H$_{2}$O$_{2}$ on PF$_{3}$/Ir(111) at a precoverage of 2.9 PF$_{3}$/nm², slab cell with a surface area of 1.03 nm² / optB88-vdW//rev-vdW-DF2 (remark: the same calculation in rev-vdW-DF2 missed its lab check on clean surfaces) / adsorbate binding energy (negative = attractive) -0.73 eV / weakening of adsorption relative to the clean surface (positive if weaker) -0.06 eV
ScBr$_{3}$ adsorbed on the mixed aluminum/scandium-terminated (111) face of Al$_{3}$Sc already carrying 16.4 aluminum adatoms per square nanometer, slab cell with a surface area of 1.16 nm² / r²SCAN+rVV10//rev-vdW-DF2 (remark: the same calculation in rev-vdW-DF2 missed its lab check on clean surfaces; the surface itself rearranges) / adsorbate binding energy (negative = attractive) -2.79 eV / weakening of adsorption relative to the clean surface (positive if weaker) 0.58 eV
HCl adsorbed on the silicon-terminated (112) face of tetragonal WSi$_{2}$ already covered with 8.0 chlorine atoms per square nanometer, slab cell with a surface area of 1.24 nm² / rev-vdW-DF2 (remark: this method missed its lab check on clean surfaces; the surface itself rearranges; the layer rearranges into a lower form than its reference; the layer has a lower arrangement that the search missed; may include a further rebuilding of the surface) / adsorbate binding energy (negative = attractive) -0.23 eV / weakening of adsorption relative to the clean surface (positive if weaker) 0.04 eV
C$_{2}$H$_{2}$ adsorbed on Al/Cu-terminated η2-CuAl(001) (axes b < c < a) / RPBE//rev-vdW-DF2 (remark: the same calculation in rev-vdW-DF2 missed its lab check) / adsorbate binding energy (negative = attractive) -1.59 eV / formation energy w.r.t. CH$_{4}$(g) + H$_{2}$(g) 2.95 eV
CH$_{3}$CH$_{2}$CH$_{3}$ adsorbed on Al/Cu-terminated θ-CuAl$_{2}$(101) / RPBE//rev-vdW-DF2 (remark: the same calculation in rev-vdW-DF2 missed its lab check) / adsorbate binding energy (negative = attractive) 0.13 eV / formation energy w.r.t. CH$_{4}$(g) + H$_{2}$(g) 1.74 eV
N* on clean Ag(111), surface concentration 0.87E14 cm-2 / r²SCAN+rVV10 (remark: this method missed its lab check) / electronic adsorption energy ΔE$_{ads}$, exothermic negative -1.89 eV / E$_{ad}$ referenced to 0.5 N$_{2}$ 2.90 eV
HCOOH adsorbed on Ru(0001) precovered with 1.3 dmpd per nm², 1.59 nm² cell, dmpd: 2,4-dimethylpentadienyl / optB88-vdW//rev-vdW-DF2 (remark: the same calculation in rev-vdW-DF2 missed its lab check on clean surfaces) / adsorbate binding energy (negative = attractive) -0.91 eV
(CH3)2NNH2 adsorbate on Pt(111) / rev-vdW-DF2 (remark: this method missed its lab check) / adsorbate binding energy (negative = attractive) -1.74 eV / formation energy referenced to gas-phase CH$_{4}$, NH$_{3}$ and H$_{2}$ 1.65 eV
CO on anatase TiO$_{2}$(001) after fluorination, bearing 4.7 terminal F per square nanometre, associative (non-dissociative) adsorption at 0.78 nm⁻² / ωB97M-V//r²SCAN+rVV10 (remark: not checked against measurements; the real surface's reconstruction is left out) / electronic adsorption energy ΔE$_{ads}$, exothermic negative -0.19 eV
acetylacetone (enol) adsorbed on hydroxylated MgO(111), with 13.1 bridging OH per nm², associative (non-dissociative) adsorption at 1.09 nm⁻² / rev-vdW-DF2//r²SCAN+rVV10 (remark: not checked against measurements; at best metastable, as a reacted form is lower in r2SCAN+rVV10) / electronic adsorption energy ΔE$_{ads}$, exothermic negative -0.49 eV
HBr adsorbed on the silicon-terminated (112) face of tetragonal MoSi$_{2}$ already covered with 6.5 bromine atoms per square nanometer, slab cell with a surface area of 1.24 nm² / r²SCAN+rVV10//rev-vdW-DF2 (remark: the same calculation in rev-vdW-DF2 missed its lab check on clean surfaces; the surface itself rearranges; the layer has a lower arrangement that the search missed) / adsorbate binding energy (negative = attractive) -0.24 eV / weakening of adsorption relative to the clean surface (positive if weaker) 0.07 eV
CH$_{3}$CCH adsorbed on the Si/Ti-terminated Ti$_{5}$Si$_{3}$(0001) surface / rev-vdW-DF2 (remark: this method missed its lab check; the program warned about an electronic state) / adsorbate binding energy (negative = attractive) -4.32 eV / formation energy w.r.t. CH$_{4}$(g) + H$_{2}$(g) 0.51 eV
N2 adsorbed on Rh(111) precovered with 9.9 CO per nm², 1.01 nm² cell / r²SCAN+rVV10//rev-vdW-DF2 (remark: the same calculation in rev-vdW-DF2 missed its lab check on clean surfaces; the slab's lower magnetic state isn't used) / adsorbate binding energy (negative = attractive) -0.58 eV / weakening of adsorption relative to the clean surface (positive if weaker) 0.18 eV
SiH$_{2}$Cl$_{2}$ on GaN(0001) with 0.75 F per top Ga atom, associative (non-dissociative) adsorption at 0.95 nm⁻² / r²SCAN+rVV10 (remark: not checked against measurements; the slab has an unscreened polarization field; at best metastable, as a reacted form is lower in r2SCAN+rVV10; a bond of the surface opens) / electronic adsorption energy ΔE$_{ads}$, exothermic negative -1.41 eV
NiCl$_{2}$ on δ-Ni$_{2}$Si(100) in the b < a < c setting, Ni-terminated, precovered with Si (13.4 nm⁻²), slab cell with a surface area of 1.05 nm² / rev-vdW-DF2 (remark: this method missed its lab check on clean surfaces; the surface itself rearranges; it may split as it lands) / adsorbate binding energy (negative = attractive) -3.56 eV / weakening of adsorption relative to the clean surface (positive if weaker) 0.33 eV
acetic acid adsorbed on bare amorphous HfO2, coverage 0.84 per nm², intact / rev-vdW-DF2//r²SCAN+rVV10 (remark: not checked against measurements; one small patch, and a learned potential made the glass; at best metastable, as a reacted form is lower in r2SCAN+rVV10) / electronic adsorption energy ΔE$_{ads}$, exothermic negative -1.70 eV